First-principles data

Compound; Symmetry; System; Functional; Remark; Result
α-Al2O3; R-3c; N on O's site next to a vacancy of Al, charge -3, spin 1/2, about C1 symmetry, nucleus: O with 4 Al at 1.83 to 1.97 Å, 2.67 Å from the atom with the most spin; PBEsol on HSE06 geometries; -; "isotropic ¹⁷O hyperfine coupling a -7.29 MHz; axial ¹⁷O hyperfine coupling b (A∥ = a + 2b) -3.47 MHz; quadrupole coupling eQVzz/h of ¹⁷O 2.05 MHz; net spin on the atom (in its Voronoi cell) 0.020 electrons"
gaseous Rh(HCOO)Cl2; -; -; r²SCAN-D4//ωB97X-D3(BJ); -; energy of the singlet relative to the triplet 44.0 kJ/mol
amorphous InGaZnO4; -; In atom (bonded to 6 O at 2.14 to 2.38 Å), defect-free, quenched sample 5; HSE06 on r²SCAN geometries; "such values missed their lab check, which had only other elements; a learned potential made the glass; the sign means little, as η is near 1"; quadrupole coupling C_Q of ¹¹⁵In 159 MHz
polar tetragonal (P4mm) BaTiO3(001) slab between the (001) faces of two short-circuited palladium electrodes; -; 16 cation planes thick, ending in TiO2 below and BaO above, fcc Pd strained to fit the film, abrupt single-domain model, polarized toward the top interface, reached by spontaneous reversal from the opposite polarity, at the interface that the polarization points away from; r²SCAN+rVV10; not checked against measurements; "distance from the film's outermost cations to the electrode's first plane 2.22 Å; buckling of the electrode's first plane 0.00 Å; Bader charge of the nearer half of the electrode 0.81 e/nm²; mean Bader charge of the film's outermost O -1.17 e; greatest height of the film's O beyond its outermost cations 0.11 Å"